First-principles data

We ran DFT-r2SCAN on Ba2FeCu3Ga10 (space group Cm) and found that its V/N is 18.6 A^3/atom.
When Mo4CrMn3 (space group P4/mmm) (+1% biaxial strain parallel to (001)) is calculated with DFT-r2SCAN (remark: doubtful), the V/N is 14.2 A^3/atom.
We ran DFT-HSE06 on MoPt3 (space group P63/mmc) and found that its calculated VBM–CBM gap is 0.00 eV.
We ran PET-OMAD-S (machine-learned potential) on ordered Zr0.5Ti0.5WC2 (space group C2/m) (+0.8% biaxial strain parallel to (001)) and found that its V/N is 10.8 A^3/atom.
We ran DFT-PBEsol on AgZn2GaSe4 (space group I-42m) and found that its electron band mass is 0.07 m0.
When KInS2 (space group Pna21) (+1% biaxial strain in the (100) plane) is calculated with DFT-r2SCAN, the energy relative to the unstrained structure is 1.092 meV atom⁻¹ and the mean in-plane normal stress in the tension-positive convention is 0.659 GPa.
When ordered ScSn0.75Ge0.25 (space group Pmm2) is calculated with DFT-r2SCAN, the average DOS within approximately ±0.2 eV of the Fermi level is 0.538 states/eV per atom.
We ran PET-OMat-S (machine-learned potential) on Ba6NiCu (space group P-31c) and found that its shear modulus (VRH average) is 6.67 GPa, its modulus of elasticity (Hill average) is 16.87 GPa, its elastic stiffness constant C11 is 21.04 GPa, its elastic stiffness constant C12 is 8.31 GPa, its elastic stiffness constant C13 is 6.41 GPa and its elastic stiffness constant C33 is 23.21 GPa.
We ran HSE12s on Nb2Co2GaBi (space group I-42d) and found that its elastic-constant Debye temperature TD is 394.4 K.
When TaNbPt8 (space group Cmmm) is calculated with DFT-r2SCAN (remark: doubtful: the average over energy may be far from the value at the Fermi level itself, and can even change the other way), the average DOS within approximately ±0.2 eV of the Fermi level is 1.133 states/eV per atom.
We ran DFT-HSE06 on La6YSe8 (space group Fm-3m) and found that its Poisson's ratio (Voigt–Reuss–Hill average) is 0.265, its isotropic aggregate VP is 4.366 km/s, its transverse wave speed cT in a polycrystalline solid is 2.469 km/s and its elastic-constant Debye temperature TD is 264.5 K.
When MoReTe4 (space group P-6m2) is calculated with r²SCAN+rVV10, the a-axis lattice constant is 3.619 angstrom, the lattice parameter c is 13.82 angstrom, the density is 8.399 g/cm3 and the nearest-neighbor distance averaged over all atoms is 2.708 angstrom.
We ran PET-OMat-S (machine-learned potential) on Mn3NiS6 (space group R-3) and found that its V/N is 15.9 A^3/atom.
We ran SevenNet-l3i5 (machine-learned potential) on YLu2Hg3 (space group P4/mmm) and found that its enthalpy of formation is -0.48 eV per atom.
We ran DFT-PBEsol on Ag4CuAuV2Te8 (space group I-4m2) and found that its hole conductivity effective mass (directional harmonic mean) is 0.385 m0.
We ran DFT-r2SCAN on Ni3AuSn2 (space group P63/mmc) (remark: doubtful) and found that its average DOS within approximately ±0.4 eV of the Fermi level is 0.508 states/eV per atom.